DFT results

the gas-phase reaction Cu3I3 → 3 CuI was studied in CCSD(T)//PBE0-D3(BJ) (remark: not checked against measurements), where its dissociation enthalpy (T = 298 K) equals 560.9 kJ/mol.

Within rev-vdW-DF2, the band of the skeletal bend at Hf bonded to seven O (mixed with the symmetric Hf-O stretch of OH bonded to two Hf; skeletal bend at Hf bonded to two Cl and four O; 2 modes per cell) at the reacting site after the step O-HfCl3* + H2O → O-HfCl2(OH)* + HCl (earlier: HfCl4 binds at O-H and loses Cl as HCl) on hydroxylated (1̄11) face of monoclinic-phase HfO₂ with singly coordinated OH at 2.3 nm⁻² and bridging OH at 2.3 nm⁻² (cell area 1.3 nm²) (remark: not checked against measurements; the product may have lower forms; less sure, as it couples to atoms that were held) is found to have an infrared intensity I⊥ (per cell, field perpendicular to the surface plane) of 13 km/mol.

a pair of neutral In and Bi atoms in vacuum (lowest-energy electronic solution found) was studied in scalar-relativistic r²SCAN, where its ΔE from the lowest to the next-lowest electronic configuration found at R = 0.4 Å equals 0.08 eV, its ΔE from the lowest to the next-lowest electronic configuration found at R = 0.45 Å equals 0.09 eV, its ΔE from the lowest to the next-lowest electronic configuration found at R = 0.5 Å equals 0.55 eV, its ΔE from the lowest to the next-lowest electronic configuration found at R = 0.7 Å equals 0.38 eV, its ΔE from the lowest to the next-lowest electronic configuration found at R = 0.8 Å equals 0.30 eV and its ΔE from the lowest to the next-lowest electronic configuration found at R = 0.9 Å equals 0.56 eV.

A strontium-for-aluminum substitution in wurtzite aluminium nitride (most stable geometry for each charge state) was studied in hybrid DFT (HSE06) (remark: not checked against measurements), where its relaxation volume (charge state -1, electron reservoir at the VBM) equals 16.9 Å³, its trace of the relaxation volume tensor for q = -1, EF at the CBM equals 9.9 Å³, its formation energy shift per percent of tensile biaxial (001) strain, q = -1, at EF = EV equals -467 meV/% and its ∂E_form/∂ε for [100] uniaxial loading with free lateral relaxation, tensile strain positive, charge -1, Fermi energy at the VBM equals -166 meV/%.

h-BN-like Al₀.₆₇Sc₀.₃₃N with 16.7% Ga substitution on the cation sublattice, layers constrained to be planar (-2% biaxial strain relative to the wurtzite phase's (0001) plane, one Al₂₄Sc₁₆Ga₈N₄₈ SQS cell) was studied in HSE06 on r²SCAN+rVV10 geometries (remark: this method missed its lab check), where its computed band gap (counting any defect levels) equals 2.87 eV.

wurtzite GaN with Zn on 16.7% of the cation sites and Ti on 16.7% of the cation sites (stress-free, one quasi-random Ga32Zn8Ti8N48 cell) was studied in DFT-PBEsol (remark: not checked against measurements), where its κ⊥ (static, perpendicular to c, fixed strain) equals 12.13 and its low-frequency dielectric constant for E ∥ c, clamped cell equals 14.15.

An O atom (bonded to 3 In; 2.78 Å from the defect) at an O vacancy (charge +2; the missing O was bonded to 4 In; nearest metals In at 2.1 Å, In at 2.3 Å, In at 2.7 Å, In at 2.9 Å and In at 3.2 Å) in amorphous In-Ga-Zn oxide (In:Ga:Zn = 10:1:1) was studied in DFT (r2SCAN) (remark: not checked against measurements; a learned potential made the glass; without the cell's charged background, about 0.2 eV higher per unit of positive charge; with the core hole its sign may differ), where its initial-state O 1s core-level shift (CLS) from the mean O binding energy in the defect-free film equals -0.22 eV and its initial-state ΔBE(O 1s) vs. the same atom without the defect equals 0.01 eV.

Within PBE0-D3(BJ)//ωB97X-D3(BJ), the gas-phase dissociative ionization e⁻ + InMe(nBu) → In(nBu)⁺ + CH3 + 2 e⁻ (remark: not checked against measurements) is found to have a minimum energy thermochemically required for the reaction at 0 K of 7.88 eV.

Within r²SCAN+rVV10//rev-vdW-DF2, an adlayer of PF3 on Ru(0001) (1.02 nm² cell) is found to have an average binding energy per adsorbate at 1.0 per nm², with negative meaning bound of -2.24 eV, an average binding energy per adsorbate at 2.0 per nm², with negative meaning bound of -2.25 eV, an average binding energy per adsorbate at 2.9 per nm², with negative meaning bound of -2.26 eV, an average binding energy per adsorbate at 3.9 per nm², with negative meaning bound of -2.27 eV, an average binding energy per adsorbate at 4.9 per nm², with negative meaning bound of -2.14 eV and an average binding energy per adsorbate at 5.9 per nm², with negative meaning bound of -1.98 eV.

the reaction Ni(CH3CH(CH2)CH3)Cl* → NiCl* + CH3CH(CH2)CH3* on Al/Ni-terminated NiAl(110) was studied in rev-vdW-DF2 (remark: this method puts whole depositions too far uphill), where its reaction energy with each species adsorbed separately equals 0.48 eV.

Within DFT (r2SCAN), a substitutional nitrogen impurity (N_O) in amorphous In-Ga-Zn-O of composition In:Ga:Zn = 2:1:2 (charge -1, as a nitride ion, with N bonded to Zn at 1.87 Å, Ga at 1.94 Å, In at 2.12 Å, In at 2.21 Å) (remark: a learned potential made the glass) is found to have a highest local vibrational mode frequency of the defect (harmonic, frozen host) of 703 cm^-1 and a Bader charge on that N atom of -1.55 e.

Within PBE0-D3(BJ)/SMD//B3LYP-D4, the aqueous cleavage of the Si-O bond of Si(C3H7)(OH)2-OSiH3 (a cluster model of a low-k film or a silane's monolayer) by HF with H3O⁺ (explicit solvation by 3 extra waters, 1 molar etchant in preassociated form, associative channel) (remark: this method missed its lab check; the change with temperature is unreliable) is found to have a log10(k_Eyring/s⁻¹) per bond at 80 °C with 1 mol/L pre-associated etchant of 0.7.

Within rev-vdW-DF2, an ordered monolayer of the phosphonic acid C18H39O3P (R-PO(OH)2 → RPO3H* + H*, R = octadecyl, H* on a surface anion) on bare wurtzite ZnO(10-10) (2-molecule cell, 3.98 molecules/nm²) (remark: not checked against measurements; a proton has passed between the heads, so the equation gives their average form) is found to have a ΔE_rxn per molecule (vs uncoated surface + gas, negative if favourable) of -4.31 eV and a grafting energy per unit area from the vapour onto the ungrafted surface (negative = favourable) of -17.1 eV/nm².

Within rev-vdW-DF2, C₂H₂* → 2 CH* on Al-terminated Al₃Ta(110) (remark: this method missed its lab check) is found to have an activation energy (Ea) relative to the adsorbed reactant state of 0.85 eV and a saddle-point energy with respect to the gaseous reactant of -0.93 eV.

The reaction Hf(NMe2)4 → Hf(NMe2)3* + NMe2* (Hf(NMe2)4 = tetrakis(dimethylamido)hafnium) at a full inhibitor layer of p-toluidine (bound by toluidine → C7H8N* + ½ H2; 2.0 per nm²) on bare (110) face of tungsten (1.48 nm² supercell) was studied in optB88-vdW//r²SCAN+rVV10 (remark: not checked against measurements; an unconfirmed saddle; the inhibitors move aside, over an unknown barrier), where its transition-state energy relative to the separated reactants equals 1.09 eV, its reaction barrier from the adsorbed state equals 2.21 eV and its ΔETS = ETS(with inhibitor) − ETS(without inhibitor), best site on each surface equals 4.05 eV.

Within DLPNO-CCSD(T)/CBS//B3LYP-D4 plus ωB97M-V/SMD solvation, the aqueous cleavage of the Si-C bond of Si(OH)3-C≡CH (a cluster model of a low-k film, as made or after a plasma) by HF (associative attack at 1 molar etchant, with 3 more water molecules included explicitly) (remark: this method missed its lab check) is found to have a ΔG of the reactant complex vs. separated reactants (25 °C) of 20.7 kJ/mol, a G_rel of the 1st TS (Si–F formation with 2-fold H transfer, 25 °C, separated reactants as reference) of 65.5 kJ/mol, a free energy ΔG of the reaction intermediate referenced to infinitely separated reactants (adduct, 25 °C) of 40.4 kJ/mol, a ΔG(25 °C) for separated reactants → TS2 (2 H transfers accompanying Si–C cleavage) of 91.7 kJ/mol and a relative Gibbs energy of the post-reaction complex (25 °C, separated reactants as zero) of -69.5 kJ/mol.

RhCl(PF₃)₂ on the (111) surface of rhodium was studied in rev-vdW-DF2 (remark: this method missed its lab check on binding energies), where its harmonic ΔG_ads at 200 °C, 10 Pa equals -1.89 eV, its harmonic ΔG_ads at 300 °C, 10 Pa equals -1.60 eV and its harmonic ΔG_ads at 400 °C, 10 Pa equals -1.31 eV.

Within r²SCAN+rVV10, polar orthorhombic (Pca21) Hf0.5Zr0.5O2 with Y on 6.25% of the cation sites, Ce on 3.12% of the cation sites and compensating vacancies on 1.56% of the O sites (stress-free, one quasi-random Zr15Hf14Y2CeO63 cell, uniform polarization reversal with oxygen crossing the cation planes, through Pbcm) (remark: this method missed its lab check; real films switch at far lower fields) is found to have an intrinsic coercive field from max. dE/dP along the path, forward switching of 15.6 MV/cm and a theoretical intrinsic coercivity from the steepest slope of the polarization-reversal path, backward of 20.1 MV/cm.

Within scalar-relativistic MP2, a pair of neutral Sc and Zn atoms in vacuum (zero of energy at infinitely separated atoms, lowest electronic state obtained) (remark: not checked against measurements) is found to have a pair potential V(r) at r = 0.5 Å of 1135.0 eV, a pair potential V(r) at r = 0.6 Å of 597.1 eV, a pair potential V(r) at r = 0.7 Å of 341.1 eV, a pair potential V(r) at r = 0.8 Å of 209.1 eV, a pair potential V(r) at r = 0.9 Å of 133.8 eV and a pair potential V(r) at r = 1 Å of 86.84 eV.

Mo_3 on the (101) surface of α-cristobalite SiO₂ bearing 4.9 F atoms per nm² (non-reacted adsorption configuration) was studied in r²SCAN+rVV10 (remark: this method missed its lab check; rests on an intact structure that is metastable against reacting with the surface; the flat form isn't level), where its energy of the heaped or upright form less the flat-lying form equals 0.93 eV.

Within r²SCAN + T-matrix and Boltzmann transport, a magnesium-for-indium substitution in wurtzite indium(III) nitride (-1 charge state, 1 × 10²⁰ defects per cm³, excluding scattering by free carriers, isotropic average) (remark: this method missed its lab check on dopants that give free carriers; the defect's scattering is probably a little low) is found to have a phonon thermal conductivity degradation (T = 300 K) of 43 % and a 300 K thermal resistivity rise due to defects of 6.4 m K/kW.

a pair of neutral N and La atoms in vacuum (unrestricted formalism, lowest electronic state obtained) was studied in scalar-relativistic LDA (remark: unlike r2SCAN's), where its net number of unpaired spins at a separation of 0.25 Å equals 0.00, its net number of unpaired spins at a separation of 0.5 Å equals 0.00 and its net number of unpaired spins at a separation of 0.8 Å equals 0.00.

the gas-phase abstraction Ir(MeCp)(cod) + OH → Ir(cyclo[CH2CH2CHCHCH2CHCHCH])(MeCp) + H2O (cod: 1,5-cyclooctadiene) was studied in transition-state theory with Eckart tunneling on PBE0-D3(BJ)//ωB97X-D3(BJ) (remark: not checked against measurements; overstated, as the saddle lies below the reactants), where its log10 rate constant (cm3 molecule-1 s-1, 100 °C, high-P limit) equals -9.6, its log10 rate constant (cm3 molecule-1 s-1, 200 °C, high-P limit) equals -10.2, its log10 rate constant (cm3 molecule-1 s-1, 300 °C, high-P limit) equals -10.7 and its log10 rate constant (cm3 molecule-1 s-1, 400 °C, high-P limit) equals -11.1.

the gas-phase dissociation H2SO4 → SO2(OH) + OH (parent molecule: sulfuric acid) was studied in PBE0-D3(BJ)//ωB97X-D3(BJ) (remark: not checked against measurements), where its dissociation energy at 0 K equals 3.74 eV.